DFT results

compound	case	theory	remark	result
unsupported 8-cation-layer (001) slab cleaved from ferroelectric o-ZrO2 (Pca21)	polar c axis, bare surfaces, positive and negative faces defined by the polarization before relaxation	PBEsol on r²SCAN+rVV10 geometries	not checked against measurements; the film left that phase as it relaxed, and what it became depends on the search	slab energy in excess of the bulk crystal divided by the total area of both surfaces 1.471 J/m2; E_rel (reference: bulk monoclinic P21/c) 358.7 meV per cation; ΔE_vac (P+ surface minus P− surface) -0.04 eV
freestanding HfO2 membrane with (010) faces and 2 cation layers, derived from the antipolar orthorhombic Pbca polymorph	indexed with a = 10.0 Å, b = 5.2 Å, c = 5.0 Å, no adsorbates	HSE06 on r²SCAN+rVV10 geometries	not checked against measurements; the film left that phase as it relaxed, and what it became depends on the search	slab energy in excess of the bulk crystal divided by the total area of both surfaces 1.286 J/m2; E_rel (reference: bulk monoclinic P21/c) 1067.4 meV per cation; size of the vacuum-level shift from one face to the other 0.00 eV
unsupported 8-cation-layer (011) slab cleaved from ferroelectric o-Hf0.5Zr0.5O2 (Pca21)	alternately stacked Hf and Zr planes, polar direction parallel to c, bare faces designated by the polarization of the bulk-truncated slab	r²SCAN on r²SCAN+rVV10 geometries	not checked against measurements; the film left that phase as it relaxed, and what it became depends on the search	slab energy in excess of the bulk crystal divided by the total area of both surfaces 1.400 J/m2; E_rel (reference: bulk monoclinic P21/c) 463.9 meV per cation; ΔE_vac (P+ surface minus P− surface) 0.00 eV